{"formula": "Ga₄SnSe₇", "sg": "Pc", "case": "on the r2SCAN+rVV10 structure", "xc": "r²SCANh", "theoretical VBM–CBM gap [eV]": 2.69, "measured": "band gap 2.55 eV (monoclinic, single crystal)"}